- hydroxylated (101) face of α-cristobalite SiO<sub>2</sub> with 4.9 OH nm⁻² present as single silanols, band of the rock of CH3 bonded to C (mixed with the C-O stretch of O bonded to C and Hf; the 2nd highest in wavenumber of 5 such; 2 modes per cell) at the reacting site after the step O-H* + Hf(OiPr)4 → O-Hf(OiPr)3* + iPrOH, 1.6 nm² per periodic cell: r2SCAN+rVV10 (remark: not checked against measurements; the product may have lower forms) infrared intensity I<sub>⊥</sub> (per cell, field perpendicular to the surface plane) 5.7 km/mol